Computed values

crystal	symmetry	functional	largest spin moment on one atom [μB]
RuKF6	P312	HLE17	2.211
FeLiF4	I-4	LAK	4.188